Computed values

Task: estimate the transition-state theory on r2SCAN+rVV10 result for the reaction [C4H11O3Si]* + Ru(tmm)(CO)3 → [C4H11O3Si]Ru(tmm)(CO)2* + CO (Ru(tmm)(CO)3 = tricarbonyl(trimethylenemethane)ruthenium) at a full inhibitor layer of butyltrihydroxysilane (bound by Si(nBu)(OH)3 → SiC4H11O3* + H*; 2.8 per nm²), less one molecule per cell, on amorphous SiO2 with a methylated surface, used as a model of SiOCH, having 2.8 Si-CH3 and 1.4 OH per square nanometer (at a gas pressure of 10 Pa, in a 1.45 nm² simulation cell) (remark: not checked against measurements; an unconfirmed saddle; one patch of a glass that a learned potential made; the slab may have a lower form; with estimated vibrations).
Answer: kB T² d ln k/dT for the reaction from the adsorbed state at 250 °C 2.01 eV, log10 of the forward prefactor in s⁻¹ at 250 °C, with the adsorbed state as the initial state 13.1, base-10 logarithm of the unimolecular rate constant from the adsorbed state in s⁻¹ at 250 °C -6.3, log10 of the backward rate constant (s⁻¹) at 250 °C 8.3 and log10 of the reactive sticking probability at 250 °C -17.1

Q: What does transition-state theory on rev-vdW-DF2//r2SCAN+rVV10 give for the reaction Ru(tmm)(CO)3 → Ru(tmm)(CO)2* + CO* (Ru(tmm)(CO)3 = tricarbonyl(trimethylenemethane)ruthenium) at a full inhibitor layer of 1,2,4-triazole (bound by triazole → C2H3N3*; 3.8 per nm²) on bare (0001) face of ruthenium (at a gas pressure of 10 Pa, in a 1.57 nm² simulation cell) (remark: not checked against measurements; an unconfirmed saddle; the inhibitors move aside, over an unknown barrier; with estimated vibrations)?
A: The kB T² d ln k/dT for the reaction from the adsorbed state at 250 °C is 0.94 eV, the base-10 logarithm of the unimolecular rate constant from the adsorbed state in s⁻¹ at 250 °C is 3.4, the log10 of the backward rate constant (s⁻¹) at 250 °C is -0.2 and the lg(rf / s⁻¹) per site, reverse reaction excluded, T = 250 °C is -5.6.

Q: What does transition-state theory on r2SCAN+rVV10 give for the reaction N-H* + HfCl4 → N-HfCl3* + HCl at a full inhibitor layer of CF3COOH (bound by CF3COOH + NH2* → C2O2F3* + NH3; 3.4 per nm²) on amorphous Si3N4 with 4.3 NH2 and 4.3 NH per nm² (1.16 nm² cell, gas at 10 Pa) (remark: not checked against measurements; from a constrained structure, not a true saddle; its edge-sharing tetrahedra may be unusually reactive; one patch of a glass that a learned potential made; the slab has a lower form; with estimated vibrations)?
A: The kB T² d ln k/dT for the reaction from the adsorbed state at 250 °C is 1.36 eV, the log10 of the forward prefactor in s⁻¹ at 250 °C, with the adsorbed state as the initial state is 13.1, the base-10 logarithm of the unimolecular rate constant from the adsorbed state in s⁻¹ at 250 °C is 0.0, the log10 of the backward rate constant (s⁻¹) at 250 °C is 11.5 and the log10 of the reactive sticking probability at 250 °C is -8.3.

Q: What does transition-state theory on optB88-vdW//r2SCAN+rVV10 give for the reaction Mo(CO)6 → Mo(CO)5* + CO* at a full inhibitor layer of N,N-dimethylaniline (bound by PhNMe2 → C8H10N* + ½ H2; 2.0 per nm²) on bare W(110) (1.48 nm² cell, gas at 10 Pa) (remark: not checked against measurements; with estimated vibrations)?
A: The kB T² d ln k/dT for the reaction from the adsorbed state at 250 °C is 0.57 eV, the base-10 logarithm of the unimolecular rate constant from the adsorbed state in s⁻¹ at 250 °C is 7.6, the log10 of the backward rate constant (s⁻¹) at 250 °C is -5.7 and the log10 of the reactive sticking probability at 250 °C is -5.8.